Calculated properties

Calculations on monolayer ZnPS$_{3}$ stacked on monolayer zirconium disulfide with r2SCAN+rVV10 with HSE06 band edges (remark: this method failed a lab check: barrier for holes) yield a hole barrier from the lower sheet into the upper of -0.240 eV.
Calculations on MoTeS on MoSeTe with r2SCAN+rVV10 with HSE06 band edges (remark: unreliable, as it has next to no gap; this method failed a lab check: barrier for holes) yield a hole barrier from the lower sheet into the upper of 1.08 eV.
With r2SCAN+rVV10 with HSE06 band edges, we obtain for monolayer PtTeS stacked on monolayer MoSeTe (remark: unreliable, as it has next to no gap; this method failed a lab check: barrier for holes) a hole barrier from the lower sheet into the upper of 1.12 eV.
Calculations on monolayer WSSe stacked on monolayer molybdenum diselenide with r2SCAN+rVV10 with HSE06 band edges (remark: this method failed a lab check: barrier for holes) yield a hole barrier from the lower sheet into the upper of -0.383 eV.
Calculations on monolayer PtTeS stacked on monolayer Mo$_{x}$W$_{1-x}$Se$_{2}$ (x = 0.5) with r2SCAN+rVV10 with HSE06 band edges (remark: unreliable, as it has next to no gap; this method failed a lab check: barrier for holes) yield a hole barrier from the lower sheet into the upper of 0.899 eV.
With r2SCAN+rVV10 with HSE06 band edges, we obtain for monolayer molybdenum disulfide stacked on monolayer zirconium disulfide (remark: this method failed a lab check: barrier for holes) a hole barrier from the lower sheet into the upper of -0.745 eV.
With r2SCAN+rVV10 with HSE06 band edges, we obtain for monolayer zirconium disulfide stacked on monolayer molybdenum ditelluride (remark: unreliable, as it has next to no gap; this method failed a lab check: barrier for holes) a hole barrier from the lower sheet into the upper of 1.73 eV.
With r2SCAN+rVV10 with HSE06 band edges, we obtain for SiH on In2Se3-tet (remark: this method failed a lab check: barrier for holes) a hole barrier from the lower sheet into the upper of 0.0354 eV.
Calculations on GaS on SnSe2 with r2SCAN+rVV10 with HSE06 band edges (remark: this method failed a lab check: barrier for holes) yield a hole barrier from the lower sheet into the upper of 0.324 eV.
With r2SCAN+rVV10 with HSE06 band edges, we obtain for monolayer In2Se3-oct stacked on monolayer gallium selenide (remark: this method failed a lab check: barrier for holes) a hole barrier from the lower sheet into the upper of 0.440 eV.
Calculations on MoTeS on PdS2 with r2SCAN+rVV10 with HSE06 band edges (remark: this method failed a lab check: barrier for holes) yield a hole barrier from the lower sheet into the upper of -0.0334 eV.
With r2SCAN+rVV10 with HSE06 band edges, we obtain for monolayer tungsten sulfoselenide stacked on monolayer Mo$_{x}$W$_{1-x}$S$_{2}$ (x = 0.5) (remark: this method failed a lab check: barrier for holes) a hole barrier from the lower sheet into the upper of -0.145 eV.